We ran r2SCAN on Ag1 Au1 In2 Te4 (I-4) and found that its D_calc is 6.446 g/cc, its average distance from each atom to its closest neighbor is 2.771 Å, its lattice parameter a is 6.470 Å, its cell length c is 12.86 Å and its average Au-site bond length (4 nearest neighbors) is 2.746 Å.

We ran r2SCAN on C1 Si7 (Pmm2) and found that its D_calc is 2.508 g/cc, its average distance from each atom to its closest neighbor is 2.137 Å, its lattice parameter a is 3.633 Å, its cell length b is 7.352 Å, its cell length c is 5.171 Å and its mean first-shell distance at the Si site is 2.265 Å.